free-standing (011) slab of polar orthorhombic (Pca21) Hf₀.₅Zr₀.₅O₂ with 4 cation layers, polar axis c, Hf and Zr in alternate planes, with 3 H2O taken up on each face and 1 × (H⁺ taken off on the positive face and H⁺ added on the negative face) per 37 Å² cell by r2SCAN+rVV10 (remark: not checked against measurements) => change from the bulk in the spacing between cation layers 1 and 2 (counted from the polarization's positive face) -12.3 %, change from the bulk in the spacing between cation layers 2 and 3 (counted from the polarization's positive face) 6.1 %, change from the bulk in the spacing between cation layers 3 and 4 (counted from the polarization's positive face) -4.5 %
m-ZrO₂ (-101) slab in vacuum (P21/c, 8 cation layers), with 3 HF taken up on each face per 35 Å² cell by r2SCAN+rVV10 (remark: not checked against measurements) => change from the bulk in the spacing between cation layers 1 and 2 (counted from the surface, mean of both faces) 2.3 %, change from the bulk in the spacing between cation layers 2 and 3 (counted from the surface, mean of both faces) 1.5 %, change from the bulk in the spacing between cation layers 3 and 4 (counted from the surface, mean of both faces) 0.5 %, change from the bulk in the spacing between cation layers 4 and 5 (counted from the surface, mean of both faces) 1.0 %
m-HfO₂ (-101) slab in vacuum (P21/c, 8 cation layers), with 3 × (O replaced by NH) on each face per 35 Å² cell by r2SCAN+rVV10 (remark: not checked against measurements) => change from the bulk in the spacing between cation layers 1 and 2 (counted from the surface, mean of both faces) -20.8 %, change from the bulk in the spacing between cation layers 2 and 3 (counted from the surface, mean of both faces) 2.2 %, change from the bulk in the spacing between cation layers 3 and 4 (counted from the surface, mean of both faces) 1.7 %, change from the bulk in the spacing between cation layers 4 and 5 (counted from the surface, mean of both faces) 0.9 %
free-standing slab model of the anatase (I41/amd) TiO₂ (100) surface containing 6 cation layers, bare by r2SCAN+rVV10 (remark: this method missed its lab check) => change from the bulk in the spacing between cation layers 1 and 2 (counted from the surface, mean of both faces) -16.0 %, change from the bulk in the spacing between cation layers 2 and 3 (counted from the surface, mean of both faces) 14.4 %, change from the bulk in the spacing between cation layers 3 and 4 (counted from the surface, mean of both faces) -12.4 %